compound & system & theory & remark & result \\
\hline
amorphous In-Zn-O with In:Zn = 1:3 & Zn atom (bonded to 5 O and 1 H; to 5 O without the defect; 2.07 Å from the defect) at an O vacancy holding one H (charge -1; as H on metal; the missing O was bonded to 1 In and 3 Zn; nearest metals Zn at 1.3 Å, In at 2.0 Å, Zn at 2.1 Å, Zn at 2.3 Å and Zn at 3.1 Å) & r2SCAN & such values missed their lab check; a learned potential made the glass; it may ionize in a larger cell; metals trap two of the electrons, and in HSE06 such forms are almost never as stable as charge +1 & ⁶⁷Zn quadrupolar coupling constant C_Q 15.7 MHz; EFG tensor asymmetry 0.64 \\
amorphous indium gallium zinc oxide with an atomic ratio of In:Ga:Zn = 1:3:6 & Zn atom (bonded to 4 O; 3.79 Å from the defect) at an O vacancy holding two H (charge +2; as one H on metal and a hydroxyl; the missing O was bonded to 1 Ga and 3 Zn; nearest metals Ga at 1.6 Å, Zn at 2.1 Å, Zn at 2.1 Å, Zn at 2.6 Å and In at 3.4 Å) & r2SCAN & such values missed their lab check; a learned potential made the glass & ⁶⁷Zn quadrupolar coupling constant C_Q 13.8 MHz; EFG tensor asymmetry 0.57 \\
amorphous Ga-Zn oxide (Ga:Zn = 1:5) & Zn atom (bonded to 4 O; 2.90 Å from the defect) at interstitial H (charge +1; as a hydroxyl; nearest metals Zn at 2.5 Å, Zn at 2.5 Å, Ga at 2.7 Å, Zn at 2.9 Å and Zn at 3.3 Å) & HSE06 on r²SCAN geometries & such values missed their lab check; a learned potential made the glass & ⁶⁷Zn quadrupolar coupling constant C_Q 25.3 MHz \\
amorphous Ga-Zn oxide (Ga:Zn = 5:1) & Zn atom (bonded to 4 O at 1.90 to 2.01 Å), defect-free, quenched sample 3 & r²SCAN with semicore states & such values missed their lab check; a learned potential made the glass & ⁶⁷Zn quadrupolar coupling constant C_Q 24.1 MHz \\
amorphous In-Ga-Zn oxide (In:Ga:Zn = 2:1:3) & Zn atom (bonded to 3 O; to 4 O without the defect; 1.89 Å from the defect) at an O vacancy (charge 0; the missing O was bonded to 3 In and 1 Zn; nearest metals Zn at 1.9 Å, In at 1.9 Å, In at 2.1 Å, In at 2.3 Å and Ga at 3.3 Å) & HSE06 on r²SCAN geometries & such values missed their lab check; a learned potential made the glass & ⁶⁷Zn quadrupolar coupling constant C_Q 20.1 MHz \\
amorphous In-Zn-O with In:Zn = 1:2 & Zn atom (bonded to 4 O at 1.91 to 2.07 Å), no defects, quench #4 & r²SCAN with semicore states & such values missed their lab check; a learned potential made the glass & ⁶⁷Zn quadrupolar coupling constant C_Q -20.5 MHz \\
amorphous Ga-Zn oxide (Ga:Zn = 1:2) & Zn atom (bonded to 4 O at 1.94 to 2.05 Å), defect-free, quenched sample 6 & r²SCAN with semicore states & such values missed their lab check; a learned potential made the glass & ⁶⁷Zn quadrupolar coupling constant C_Q 20.2 MHz \\
amorphous Ga-Zn-O with Ga:Zn = 1:1 & Zn atom (bonded to 5 O at 1.92 to 2.47 Å), no defects, quench #7 & r²SCAN with semicore states & such values missed their lab check; a learned potential made the glass & ⁶⁷Zn quadrupolar coupling constant C_Q -28.9 MHz \\
amorphous Ga-Zn-O with Ga:Zn = 2:1 & Zn atom (bonded to 4 O at 1.86 to 2.14 Å), no defects, quench #7 & r²SCAN with semicore states & such values missed their lab check; a learned potential made the glass & ⁶⁷Zn quadrupolar coupling constant C_Q -26.9 MHz \\
amorphous indium gallium zinc oxide with an atomic ratio of In:Ga:Zn = 2:1:2 & Zn atom (bonded to 4 O; 3.98 Å from the defect) at an O vacancy (charge +2; the missing O was bonded to 1 In, 1 Ga and 1 Zn; nearest metals Ga at 1.9 Å, Zn at 2.0 Å, In at 2.6 Å, Ga at 3.3 Å and Ga at 3.3 Å) & LAK on r²SCAN geometries & such values missed their lab check; a learned potential made the glass; includes a lasting rearrangement of the glass & ⁶⁷Zn quadrupolar coupling constant C_Q 18.0 MHz \\
amorphous In-Zn-O with In:Zn = 1:5 & Zn atom (bonded to 4 O; 3.31 Å from the defect) at an O vacancy holding two H (charge 0; as two H on metals; the missing O was bonded to 2 In and 2 Zn; nearest metals Zn at 1.9 Å, In at 2.2 Å, In at 2.5 Å, Zn at 2.7 Å and Zn at 3.6 Å) & LAK on r²SCAN geometries & such values missed their lab check; a learned potential made the glass & ⁶⁷Zn quadrupolar coupling constant C_Q -18.8 MHz \\
amorphous In-Zn-O with In:Zn = 2:1 & Zn atom (bonded to 4 O at 1.87 to 2.11 Å), no defects, quench #6 & r²SCAN with semicore states & such values missed their lab check; a learned potential made the glass; the sign means little, as η is near 1 & ⁶⁷Zn quadrupolar coupling constant C_Q -27.0 MHz \\
amorphous In-Ga-Zn oxide (In:Ga:Zn = 4:1:1) & Zn atom (bonded to 4 O; 3.52 Å from the defect) at an O vacancy with one H 4.0 Å away (charge -1; as H on metal; the missing O was bonded to 4 In; the metals nearest to the vacant site are In at 1.7 Å, In at 1.9 Å, In at 2.0 Å, Zn at 3.7 Å and Ga at 3.8 Å) & HSE06 on r²SCAN geometries & such values missed their lab check; a learned potential made the glass; metals trap two of the electrons, and in HSE06 such forms are almost never as stable as charge +1; the sign means little, as η is near 1 & ⁶⁷Zn quadrupolar coupling constant C_Q -13.8 MHz \\
amorphous indium gallium zinc oxide with an atomic ratio of In:Ga:Zn = 1:2:1 & Zn atom (bonded to 4 O at 1.96 to 2.17 Å), no defects, quench #5 & LAK on r²SCAN geometries & such values missed their lab check; a learned potential made the glass & ⁶⁷Zn quadrupolar coupling constant C_Q -21.2 MHz \\
amorphous indium gallium zinc oxide with an atomic ratio of In:Ga:Zn = 2:1:1 & Zn atom (bonded to 4 O; 2.91 Å from the defect) at interstitial H (charge +1; as a hydroxyl; nearest metals Zn at 2.5 Å, In at 2.6 Å, Zn at 2.7 Å, Ga at 2.9 Å and Zn at 2.9 Å) & r2SCAN & such values missed their lab check; a learned potential made the glass; includes a lasting rearrangement of the glass & ⁶⁷Zn quadrupolar coupling constant C_Q -20.3 MHz; EFG tensor asymmetry 0.52 \\
amorphous indium gallium zinc oxide with an atomic ratio of In:Ga:Zn = 1:1:2 & Zn atom (bonded to 5 O at 1.93 to 2.16 Å), no defects, quench #8 & r²SCAN with semicore states & such values missed their lab check; a learned potential made the glass & ⁶⁷Zn quadrupolar coupling constant C_Q 28.7 MHz \\
amorphous indium gallium zinc oxide with an atomic ratio of In:Ga:Zn = 3:1:1 & Zn atom (bonded to 4 O; 2.25 Å from the defect) at an O vacancy with one H 3.4 Å away (charge -1; as H on metal; the missing O was bonded to 2 In, 1 Ga and 1 Zn; the metals nearest to the vacant site are In at 1.9 Å, In at 1.9 Å, In at 2.5 Å, Zn at 2.5 Å and Ga at 3.3 Å) & LAK on r²SCAN geometries & such values missed their lab check; a learned potential made the glass; metals trap two of the electrons, and in HSE06 such forms are almost never as stable as charge +1 & ⁶⁷Zn quadrupolar coupling constant C_Q -18.3 MHz \\
amorphous In-Zn-O with In:Zn = 1:1 & Zn atom (bonded to 4 O at 1.84 to 2.06 Å), no defects, quench #5 & r²SCAN with semicore states & such values missed their lab check; a learned potential made the glass & ⁶⁷Zn quadrupolar coupling constant C_Q -28.2 MHz \\
amorphous In-Ga-Zn oxide (In:Ga:Zn = 3:2:1) & Zn atom (bonded to 4 O; 3.46 Å from the defect) at interstitial H (charge -1; as H on metal; nearest metals Ga at 1.6 Å, Ga at 2.9 Å, In at 3.0 Å, Zn at 3.5 Å and Ga at 3.5 Å) & HSE06 on r²SCAN geometries & such values missed their lab check; a learned potential made the glass; usually not the lowest form at this charge & ⁶⁷Zn quadrupolar coupling constant C_Q 33.5 MHz \\
amorphous In-Ga-Zn oxide (In:Ga:Zn = 2:3:1) & Zn atom (with a share of the trapped electrons; neighbours O at 1.90, 1.96 and 2.08 Å; nearest metal Zn at 2.62 Å; 3.04 Å from the defect) at interstitial H (charge -1; as a hydroxyl; nearest metals Ga at 2.3 Å, In at 2.8 Å, In at 2.8 Å, In at 2.9 Å and Ga at 2.9 Å) & r2SCAN & such values missed their lab check; a learned potential made the glass; metals trap two of the electrons, and in HSE06 such forms are almost never as stable as charge +1; includes a lasting rearrangement of the glass & ⁶⁷Zn quadrupolar coupling constant C_Q -16.5 MHz; EFG tensor asymmetry 0.72 \\
amorphous In-Ga-Zn oxide (In:Ga:Zn = 1:1:4) & Zn atom (bonded to 4 O; 3.07 Å from the defect) at interstitial H (charge -1; as H on metal; nearest metals Zn at 1.6 Å, Ga at 2.2 Å, Ga at 2.6 Å, Ga at 3.0 Å and Zn at 3.1 Å) & HSE06 on r²SCAN geometries & such values missed their lab check; a learned potential made the glass; usually not the lowest form at this charge; includes a lasting rearrangement of the glass & ⁶⁷Zn quadrupolar coupling constant C_Q 20.0 MHz \\